Computed values

| crystal | space group | system | functional | lattice constant a [Å] | lattice constant c [Å] | mean distance from the doped site to its 12 nearest neighbours [Å] | change in volume per atom [%] |
|---|---|---|---|---|---|---|---|
| W2CoAl5 | P4/mmm | Ga substituting for Al (next to 8 Al and 4 W), 1 in 20 | GGA-PBEsol | 3.734 | 8.189 | 2.778 | 0.073 |